Within DFT (r2SCAN), Ta4SnB4 [Immm] is found to have a D_calc of 12.72 g/cm³, an energy above the lowest-energy combination of other phases of 100 meV per atom, an E_coh of 7.34 eV/atom and a N(E_F) of 0.22 per eV per atom.